DFT results

According to GGA-PBE, ordered Sn0.5Si0.5O2 (space group #216) has a calculated min. direct gap of 2.810 eV.